Computed values

crystal; symmetry; functional; DD-r2SCANH minimum direct gap minus fundamental gap [eV]
ilmenite-type LiTaO3; R-3; DD-r²SCANH with spin-orbit coupling; 0.03
V₂Si₂O₉; Cm; DD-r²SCANH; 0.02
CoIrCl6; C2/c; DD-r²SCANH with spin-orbit coupling; 0.02
Cs2PtF6; P-3m1; DD-r²SCANH with spin-orbit coupling; 0.02
ZnMoO₄·H₂O; Fddd; DD-r²SCANH with spin-orbit coupling; 0.05
CuHgIO₆; C2/m; DD-r²SCANH with spin-orbit coupling; 0.21
Ca₃Be₄Zn₂As₆; P3̄m1; DD-r²SCANH with spin-orbit coupling; 0.98
matlockite-type lead bromide fluoride; -; DD-r²SCANH with spin-orbit coupling; 0.00